B3 AlAs, Mg on the Al site (MgAl), [defect] = 1×10²⁰ cm⁻³, q = -1, ignoring scattering from mobile carriers | PBEsol (partly with r2SCAN force constants) + T-matrix and Boltzmann transport (remark: the same calculation in r2SCAN missed its lab check on dopants that give free carriers) | average phonon-defect relaxation rate 1/τ at 0.5 THz, mass mismatch only 2.5e-05 ns⁻¹ | average phonon-defect relaxation rate 1/τ at 1 THz, mass mismatch only 0.00047 ns⁻¹ | average phonon-defect relaxation rate 1/τ at 1.5 THz, mass mismatch only 0.0031 ns⁻¹ | average phonon-defect relaxation rate 1/τ at 2 THz, mass mismatch only 0.018 ns⁻¹ | average phonon-defect relaxation rate 1/τ at 3 THz, mass mismatch only 0.13 ns⁻¹ | average phonon-defect relaxation rate 1/τ at 4 THz, mass mismatch only 0.12 ns⁻¹
perovskite SrTiO3 with 1 Hf for Ti in 4 formula units, (111) film at -2% biaxial strain, space group P1 | r2SCAN+rVV10 (remark: not checked against measurements; for one orientation of the dopants) | effective co-ordination number of hafnium 6 | maximum deviation of hafnium from its ideal crystallographic position 0.01 Å | mean titanium–ligand distance 1.942 Å | minimum first-shell bond length R<sub>min</sub> of Ti 1.878 Å | effective co-ordination number of titanium 5.9 | maximum deviation of titanium from its ideal crystallographic position 0.08 Å
nickel monovacancy on the mixed aluminum–nickel termination of CsCl-type NiAl(211), unreconstructed | GGA-PBEsol (remark: not checked against measurements) | effective formation energy E<sub>f</sub>,eff at T = 300 °C, referenced to the stoichiometric bulk 0.17 eV
clean TiN (100) facet, reaction OctSH → C8H17S* + H* (by S-H scission, on the surface's metal atoms; OctSH = 1-octanethiol), 1.78 nm² of surface per supercell | RPBE//r2SCAN+rVV10 (remark: r2SCAN+rVV10 missed its lab check on barriers; a structure isn't fully relaxed; crowded by its periodic images) | transition-state energy relative to the adsorbed state 0.84 eV | apparent activation energy relative to the separated reactants 1.31 eV
Zr<sub>2</sub>Zn (I4/mmm, No. 139) | rev-vdW-DF2 (remark: has imaginary modes) | d<sub>min</sub>(Zn-Zn) 3.281 Å | minimum Zn-Zr distance 2.910 Å | d<sub>min</sub>(Zr-Zr) 3.129 Å
zinc-blende InP (F-43m, No. 216), Fe on the In site (FeIn), 1×10^20 uncharged defects per cm³, each with 5 unpaired electrons | r2SCAN + T-matrix and Boltzmann transport (remark: this method missed its lab check; leaves out scattering by the defect's spin or reorientation) | κ<sub>L</sub> (300 K, boundary MFP 20 nm) 4.00 W/m·K | κ<sub>L</sub> (300 K, boundary MFP 100 nm) 9.53 W/m·K | κ<sub>L</sub> (300 K, boundary MFP 1000 nm) 21.4 W/m·K
InGaZnO<sub>4</sub> in the amorphous phase, O atom (of those within 4 Å) whose 1s level changes most at an O vacancy holding one H (charge -1; with two electrons trapped on metals) | LAK on r2SCAN geometries (remark: such values missed their lab check; a learned potential made the glass; some sites may ionize in a larger cell; some sites aren't minima in HSE06; some sites include a lasting rearrangement of the glass; most sites are probably less stable than at charge +1) | mean abs(C_Q) of ¹⁷O over 47 sites 3.67 MHz | ¹⁷O C_Q magnitude (min of 47 sites) 1.62 MHz | maximum absolute nuclear quadrupole coupling constant C_Q of oxygen-17 among 47 sites 5.92 MHz | ¹⁷O C_Q magnitude std. dev. (1σ, 47 sites) 1.07 MHz | ¹⁷O C_Q magnitude (mean of the 4 sites with 2 Ga and 1 Zn neighbors) 4.48 MHz | ¹⁷O C_Q magnitude (mean of the 4 sites with 1 Ga and 2 Zn neighbors) 3.76 MHz
single gas-phase pair of neutral Mn and Kr atoms, lowest-energy state found, separate α and β spatial orbitals | scalar-relativistic r2SCAN | ⟨S^2⟩ at 3.25 Å separation 8.78 | ⟨S^2⟩ at 3.5 Å separation 8.78 | ⟨S^2⟩ at 3.75 Å separation 8.78
aqueous oxidation of the Si-H bond of Si(SiH3)(CH3)(OH)-H (a cluster model of silicon with carbon) by H2O2, explicit solvation by 3 further H2O, 1 mol/L etchant, a pathway other than the lowest identified, oxidation proceeding in one step | LC-ωPBE-D3(BJ)/SMD//B3LYP-D4 (remark: this method missed its lab check) | Gibbs free energy of activation ΔG‡ at 25 °C for the greatest climb from the reactants or any previously reached minimum 186.4 kJ mol⁻¹
gas-phase reaction Si(CH3)2(N(CH3)2)2 + Si(OH)2(OSiH3)2 → Si(CH3)2(N(CH3)2)(OSi(OH)(OSiH3)2) + HN(CH3)2, second reactant: a molecular model of a geminal silanol; surface modeled: silica | ωB97M-V//ωB97X-D3(BJ) (remark: not checked against measurements) | enthalpy of reaction at 298 K -79.9 kJ mol⁻¹ | reaction free energy ΔG at 100 °C and 1 bar -65.9 kJ mol⁻¹ | reaction free energy ΔG at 200 °C and 1 bar -62.6 kJ mol⁻¹ | reaction free energy ΔG at 300 °C and 1 bar -59.2 kJ mol⁻¹ | reaction free energy ΔG at 400 °C and 1 bar -55.8 kJ mol⁻¹
HCO adsorption on Si-terminated MnP-type RhSi(011), axes ordered b < a < c | optB88-vdW//rev-vdW-DF2 (remark: the same calculation in rev-vdW-DF2 missed its lab check) | formation energy referenced to gas-phase CH<sub>4</sub>, H<sub>2</sub>O and H<sub>2</sub> 1.36 eV
bare Ru(0001), (tert-butylimido)tris(dimethylamido)tantalum adsorbed, 1.01 nm² cell | RPBE//r2SCAN+rVV10 (remark: not checked against measurements; crowded by its periodic images) | adsorption energy of the intact molecule, negative when bound 0.76 eV